First-principles data

Compound & System & Theory & Remark & ΔE of reaction with adsorbates at infinite separation [eV] \\
\hline
reaction Ru(PhEt)* + O* → Ru* + cyclo[C(CH2CH3)(O)CHCHCHCHCH]* on Ru(0001) & PhEt: ethylbenzene & r2SCAN+rVV10//rev-vdW-DF2 & this method puts whole depositions too far uphill & 1.08 \\
conversion of adsorbed CH3CCH and adsorbed oxygen into adsorbed CH2CCH and adsorbed OH on Mo(110) & - & r2SCAN+rVV10//rev-vdW-DF2 & not checked against measurements & 1.27 \\